Calculated properties

rhombohedral lanthanum ferrite was studied in vdW-DF-C09, where its magnetic moment equals 0.7 Bohr magnetons per atom. Experiment gives LaFeO3 (orthorhombic perovskite, Pnma) a saturation moment per atom of 0.0088 μB (single crystal, in a saturating field, weak ferromagnetic moment of canted antiferromagnet).